First-principles data

Calculations on palladium vacancy diffusion in vysotskite (PdS) (P42/m) (ion charge: 2, path: the easiest that leads in all three directions) with r²SCAN on a learned potential's paths yield a migration barrier in all three directions of 1.88 eV.
Calculations on Se migration by the vacancy mechanism in Ta3Se2 (Aem2) (charge: -2, path: the easiest that leads in all three directions) with r²SCAN+rVV10 on a learned potential's paths yield a migration barrier in all three directions of 3.40 eV.
With r²SCAN on a learned potential's paths, we obtain for oxygen vacancy diffusion in bilayer ruthenate Ca3Ru2O7 (path: the easiest that leads in all three directions) a migration barrier in all three directions of 2.14 eV.
Calculations on copper vacancy diffusion in CuZrTiSe4 (Imma) (path: the easiest that leads in all three directions) with r²SCAN on a learned potential's paths yield a migration barrier in all three directions of 0.69 eV.